Formula	System	Theory	Remark	Result
MoO2(CH3)I adsorbed on Mo(111)	-	rev-vdW-DF2	this method missed its lab check	E_form (ref. Mo(s), CH4(g), HI(g), H2O(g), H2(g)) -5.04 eV
Ru(C2H5)Cp(CO) adsorbed on Ru(10-15)	-	rev-vdW-DF2	this method missed its lab check	formation energy relative to Ru(s), CH4(g), H2O(g) and H2(g) 5.36 eV
N2 as a molecular interstitial in a low-density model of amorphous InGaZnO4 at 5.24 g/cm³	site next to a void, relaxing at q = 0 to an N2 molecule with no N–metal bonds, Fermi level at the CBM, referenced to gas-phase N2	HISS	a learned potential made the glass; not checked against measurements; without dispersion; one site in one model	energy required to form the defect in charge state 0 0.03 eV
single-atom Si adsorbate on the Rh(111) facet	-	RPBE//rev-vdW-DF2	the same calculation in rev-vdW-DF2 missed its lab check	E_f (vs. SiH4(g), H2(g)) -1.06 eV